Q: What does HSE03 give for Mg₄As₂Se (P-6m2, No. 187)?
A: The calculated minimum direct energy gap is 1.215 eV.

Task: estimate the r²SCAN result for ZrHfPbBaO₆ (Pmmm, No. 47).
Answer: calculated minimum direct energy gap 4.114 eV